DFT results

r2SCAN+U shifted to the HSE06 gap gives monoclinic Ba2 Ca1 Cu1 F14 Fe2 (C2/c) a threshold energy for direct absorption of 1 per micrometer of 6.52 eV, a theoretical absorption onset relative to the band gap of 1.83 eV, a threshold energy for direct absorption of 10 per micrometer of 6.60 eV, an α_direct at λ = 589 nm of 0.00 per μm and a photovoltaic efficiency limit of a 0.5 μm film from direct optical transitions of 0.0 %. r2SCAN+rVV10 shifted to the HSE06 gap predicts that monoclinic C10H8N2O4 (P2_1) has a threshold energy for direct absorption of 1 per micrometer of 3.69 eV, a theoretical absorption onset relative to the band gap of 0.03 eV, a threshold energy for direct absorption of 10 per micrometer of 3.82 eV, an α_direct at λ = 589 nm of 0.00 per μm and a photovoltaic efficiency limit of a 0.5 μm film from direct optical transitions of 0.6 %. r2SCAN+rVV10 shifted to the HSE06 gap predicts that triclinic C7H9LiO9S (P-1) has a threshold energy for direct absorption of 1 per micrometer of 3.29 eV, a theoretical absorption onset relative to the band gap of 0.11 eV, a threshold energy for direct absorption of 10 per micrometer of 4.10 eV, an α_direct at λ = 589 nm of 0.00 per μm and a photovoltaic efficiency limit of a 0.5 μm film from direct optical transitions of 1.7 %. r2SCAN+U shifted to the HSE06 gap gives MgVSiO5 (Cc) a threshold energy for direct absorption of 1 per micrometer of 3.23 eV, a theoretical absorption onset relative to the band gap of 0.30 eV, a threshold energy for direct absorption of 10 per micrometer of 5.07 eV, an α_direct at λ = 589 nm of 0.00 per μm and a photovoltaic efficiency limit of a 0.5 μm film from direct optical transitions of 2.7 %. r2SCAN+rVV10 shifted to the HSE06 gap predicts that triclinic C9H14Cl4 (P-1) has a threshold energy for direct absorption of 1 per micrometer of 6.06 eV, a theoretical absorption onset relative to the band gap of 0.08 eV, a threshold energy for direct absorption of 10 per micrometer of 7.18 eV, an α_direct at λ = 589 nm of 0.00 per μm and a photovoltaic efficiency limit of a 0.5 μm film from direct optical transitions of 0.0 %. r2SCAN+rVV10 shifted to the HSE06 gap gives KSrLaBr6 (P-31c) a threshold energy for direct absorption of 1 per micrometer of 5.74 eV, a theoretical absorption onset relative to the band gap of 0.16 eV, a threshold energy for direct absorption of 10 per micrometer of 6.16 eV, an α_direct at λ = 589 nm of 0.00 per μm and a photovoltaic efficiency limit of a 0.5 μm film from direct optical transitions of 0.0 %. r2SCAN+rVV10 shifted to the HSE06 gap gives triclinic C10H16CdN2O4S4 (P-1) a threshold energy for direct absorption of 1 per micrometer of 5.54 eV, a theoretical absorption onset relative to the band gap of 0.15 eV, a threshold energy for direct absorption of 10 per micrometer of 6.01 eV, an α_direct at λ = 589 nm of 0.00 per μm and a photovoltaic efficiency limit of a 0.5 μm film from direct optical transitions of 0.0 %. r2SCAN+U shifted to the HSE06 gap predicts that O3-NaCrO2 (R-3m) has a threshold energy for direct absorption of 1 per micrometer of 5.12 eV, a theoretical absorption onset relative to the band gap of 0.27 eV, a threshold energy for direct absorption of 10 per micrometer of 5.33 eV, an α_direct at λ = 589 nm of 0.00 per μm and a photovoltaic efficiency limit of a 0.5 μm film from direct optical transitions of 0.0 %. r2SCAN+rVV10 shifted to the HSE06 gap gives C6H12N2S2 (P21/c) a threshold energy for direct absorption of 1 per micrometer of 5.40 eV, a theoretical absorption onset relative to the band gap of 0.22 eV, a threshold energy for direct absorption of 10 per micrometer of 5.79 eV, an α_direct at λ = 589 nm of 0.00 per μm and a photovoltaic efficiency limit of a 0.5 μm film from direct optical transitions of 0.0 %. r2SCAN+rVV10 shifted to the HSE06 gap gives K2SiSeS2 (C2/m) a threshold energy for direct absorption of 1 per micrometer of 4.10 eV, a theoretical absorption onset relative to the band gap of 0.57 eV, a threshold energy for direct absorption of 10 per micrometer of 4.75 eV, an α_direct at λ = 589 nm of 0.00 per μm and a photovoltaic efficiency limit of a 0.5 μm film from direct optical transitions of 0.1 %. r2SCAN+rVV10 shifted to the HSE06 gap predicts that monoclinic Cl4 Ga1 K1 Zn1 (P2_1/m) has a threshold energy for direct absorption of 1 per micrometer of 5.01 eV, a theoretical absorption onset relative to the band gap of 0.24 eV, a threshold energy for direct absorption of 10 per micrometer of 5.24 eV, an α_direct at λ = 589 nm of 0.00 per μm and a photovoltaic efficiency limit of a 0.5 μm film from direct optical transitions of 0.0 %. r2SCAN shifted to the HSE06 gap predicts that tetragonal Ca2 Cs2 F7 Tl1 (I4/mmm) has a threshold energy for direct absorption of 1 per micrometer of 6.40 eV, a theoretical absorption onset relative to the band gap of 0.00 eV, a threshold energy for direct absorption of 10 per micrometer of 6.43 eV, an α_direct at λ = 589 nm of 0.00 per μm and a photovoltaic efficiency limit of a 0.5 μm film from direct optical transitions of 0.0 %. r2SCAN shifted to the HSE06 gap gives monoclinic Ca1 O2 (C2/c) a threshold energy for direct absorption of 1 per micrometer of 5.53 eV, a theoretical absorption onset relative to the band gap of 0.23 eV, a threshold energy for direct absorption of 10 per micrometer of 5.84 eV, an α_direct at λ = 589 nm of 0.00 per μm and a photovoltaic efficiency limit of a 0.5 μm film from direct optical transitions of 0.0 %. r2SCAN+rVV10 shifted to the HSE06 gap predicts that monoclinic Er2 Rb3 S6 Tb1 (C2/m) (remark: 4f levels left out) has a threshold energy for direct absorption of 1 per micrometer of 3.91 eV, a theoretical absorption onset relative to the band gap of 0.70 eV, a threshold energy for direct absorption of 10 per micrometer of 3.97 eV, an α_direct at λ = 589 nm of 0.00 per μm and a photovoltaic efficiency limit of a 0.5 μm film from direct optical transitions of 0.1 %. r2SCAN shifted to the HSE06 gap predicts that monoclinic Er1 O9 P3 (Cc) (remark: 4f levels left out) has a threshold energy for direct absorption of 1 per micrometer of 8.67 eV, a theoretical absorption onset relative to the band gap of 1.01 eV, a threshold energy for direct absorption of 10 per micrometer of 9.04 eV, an α_direct at λ = 589 nm of 0.00 per μm and a photovoltaic efficiency limit of a 0.5 μm film from direct optical transitions of 0.0 %. r2SCAN+rVV10 shifted to the HSE06 gap gives monoclinic C14H11NO3 (P2_1) a threshold energy for direct absorption of 1 per micrometer of 3.63 eV, a theoretical absorption onset relative to the band gap of 0.02 eV, a threshold energy for direct absorption of 10 per micrometer of 3.90 eV, an α_direct at λ = 589 nm of 0.00 per μm and a photovoltaic efficiency limit of a 0.5 μm film from direct optical transitions of 0.8 %. r2SCAN+U shifted to the HSE06 gap predicts that GdMn2O5 (Pbam) has a threshold energy for direct absorption of 1 per micrometer of 3.38 eV, a theoretical absorption onset relative to the band gap of 0.30 eV, a threshold energy for direct absorption of 10 per micrometer of 3.70 eV, an α_direct at λ = 589 nm of 0.00 per μm and a photovoltaic efficiency limit of a 0.5 μm film from direct optical transitions of 2.1 %. r2SCAN+rVV10 shifted to the HSE06 gap gives monoclinic C12H8N4NiO2 (P2_1/c) a threshold energy for direct absorption of 1 per micrometer of 3.10 eV, a theoretical absorption onset relative to the band gap of 0.06 eV, a threshold energy for direct absorption of 10 per micrometer of 3.18 eV, an α_direct at λ = 589 nm of 0.00 per μm and a photovoltaic efficiency limit of a 0.5 μm film from direct optical transitions of 3.5 %. r2SCAN shifted to the HSE06 gap predicts that monoclinic Al1 F4 K1 (P2_1/m) has a threshold energy for direct absorption of 1 per micrometer of 9.81 eV, a theoretical absorption onset relative to the band gap of 0.39 eV, a threshold energy for direct absorption of 10 per micrometer of 10.56 eV, an α_direct at λ = 589 nm of 0.00 per μm and a photovoltaic efficiency limit of a 0.5 μm film from direct optical transitions of 0.0 %. r2SCAN+rVV10 shifted to the HSE06 gap predicts that triclinic C16H12O5S (P-1) has a threshold energy for direct absorption of 1 per micrometer of 3.55 eV, a theoretical absorption onset relative to the band gap of 0.02 eV, a threshold energy for direct absorption of 10 per micrometer of 4.15 eV, an α_direct at λ = 589 nm of 0.00 per μm and a photovoltaic efficiency limit of a 0.5 μm film from direct optical transitions of 1.0 %. r2SCAN+rVV10 shifted to the HSE06 gap predicts that orthorhombic Cd1 I3 Tl1 (Pnma) has a threshold energy for direct absorption of 1 per micrometer of 3.20 eV, a theoretical absorption onset relative to the band gap of 0.37 eV, a threshold energy for direct absorption of 10 per micrometer of 3.60 eV, an α_direct at λ = 589 nm of 0.00 per μm and a photovoltaic efficiency limit of a 0.5 μm film from direct optical transitions of 3.2 %. r2SCAN shifted to the HSE06 gap gives monoclinic Cs2HAsO4·2H2O (P2_1/c) a threshold energy for direct absorption of 1 per micrometer of 6.66 eV, a theoretical absorption onset relative to the band gap of 0.59 eV, a threshold energy for direct absorption of 10 per micrometer of 7.20 eV, an α_direct at λ = 589 nm of 0.00 per μm and a photovoltaic efficiency limit of a 0.5 μm film from direct optical transitions of 0.0 %. r2SCAN+rVV10 shifted to the HSE06 gap gives orthorhombic Cl3 I1 K4 (Cmmm) a threshold energy for direct absorption of 1 per micrometer of 5.59 eV, a theoretical absorption onset relative to the band gap of 0.36 eV, a threshold energy for direct absorption of 10 per micrometer of 6.64 eV, an α_direct at λ = 589 nm of 0.00 per μm and a photovoltaic efficiency limit of a 0.5 μm film from direct optical transitions of 0.0 %. r2SCAN+rVV10 shifted to the HSE06 gap predicts that triclinic C8H16N2O3 (P-1) has a threshold energy for direct absorption of 1 per micrometer of 6.25 eV, a theoretical absorption onset relative to the band gap of 0.10 eV, a threshold energy for direct absorption of 10 per micrometer of 6.49 eV, an α_direct at λ = 589 nm of 0.00 per μm and a photovoltaic efficiency limit of a 0.5 μm film from direct optical transitions of 0.0 %. r2SCAN+rVV10 shifted to the HSE06 gap gives monoclinic F4 Ge1 H6 N2 (P2_1/c) a threshold energy for direct absorption of 1 per micrometer of 8.15 eV, a theoretical absorption onset relative to the band gap of 0.09 eV, a threshold energy for direct absorption of 10 per micrometer of 9.03 eV, an α_direct at λ = 589 nm of 0.00 per μm and a photovoltaic efficiency limit of a 0.5 μm film from direct optical transitions of 0.0 %. r2SCAN shifted to the HSE06 gap gives CsRb2Tl3F6 (C2/m) a threshold energy for direct absorption of 1 per micrometer of 4.75 eV, a theoretical absorption onset relative to the band gap of 0.15 eV, a threshold energy for direct absorption of 10 per micrometer of 5.04 eV, an α_direct at λ = 589 nm of 0.00 per μm and a photovoltaic efficiency limit of a 0.5 μm film from direct optical transitions of 0.0 %. r2SCAN shifted to the HSE06 gap predicts that orthorhombic K1 Mo2 O8 Yb1 (Pbcn) has a threshold energy for direct absorption of 1 per micrometer of 4.51 eV, a theoretical absorption onset relative to the band gap of 0.13 eV, a threshold energy for direct absorption of 10 per micrometer of 7.72 eV, an α_direct at λ = 589 nm of 0.00 per μm and a photovoltaic efficiency limit of a 0.5 μm film from direct optical transitions of 0.0 %. r2SCAN shifted to the HSE06 gap predicts that monoclinic Bi1 Nb1 O4 (C2/c) has a threshold energy for direct absorption of 1 per micrometer of 3.81 eV, a theoretical absorption onset relative to the band gap of 0.10 eV, a threshold energy for direct absorption of 10 per micrometer of 3.92 eV, an α_direct at λ = 589 nm of 0.00 per μm and a photovoltaic efficiency limit of a 0.5 μm film from direct optical transitions of 0.2 %. r2SCAN+U shifted to the HSE06 gap predicts that tetragonal F5 K2 Ni1 (P4/mmm) has a threshold energy for direct absorption of 1 per micrometer of 4.41 eV, a theoretical absorption onset relative to the band gap of 0.74 eV, a threshold energy for direct absorption of 10 per micrometer of 5.12 eV, an α_direct at λ = 589 nm of 0.00 per μm and a photovoltaic efficiency limit of a 0.5 μm film from direct optical transitions of 0.0 %. r2SCAN shifted to the HSE06 gap predicts that LiAlSiO4·H2O (Pna21) has a threshold energy for direct absorption of 1 per micrometer of 7.84 eV, a theoretical absorption onset relative to the band gap of 1.15 eV, a threshold energy for direct absorption of 10 per micrometer of 8.30 eV, an α_direct at λ = 589 nm of 0.00 per μm and a photovoltaic efficiency limit of a 0.5 μm film from direct optical transitions of 0.0 %. r2SCAN shifted to the HSE06 gap gives monoclinic Be1 H3 Rb1 (P2_1/c) a threshold energy for direct absorption of 1 per micrometer of 5.83 eV, a theoretical absorption onset relative to the band gap of 0.40 eV, a threshold energy for direct absorption of 10 per micrometer of 6.43 eV, an α_direct at λ = 589 nm of 0.00 per μm and a photovoltaic efficiency limit of a 0.5 μm film from direct optical transitions of 0.0 %. r2SCAN+rVV10 shifted to the HSE06 gap gives monoclinic Cs3 Pa1 Pb2 S6 (C2/m) a threshold energy for direct absorption of 1 per micrometer of 3.21 eV, a theoretical absorption onset relative to the band gap of 0.58 eV, a threshold energy for direct absorption of 10 per micrometer of 3.51 eV, an α_direct at λ = 589 nm of 0.00 per μm and a photovoltaic efficiency limit of a 0.5 μm film from direct optical transitions of 2.7 %.